| Formula | Symmetry | Case | Method | Remark | net magnetic moment of the simulation cell (spin only) [Bohr magnetons] | Maximum local spin moment [Bohr magnetons] |
|---|---|---|---|---|---|---|
| indium gallium antimonide InGa₄Sb₅ | Cm, No. 8 | neutral H interstitial defect, 30-atom cell | DFT (r2SCAN) | doubtful | 0.500 | 0.091 |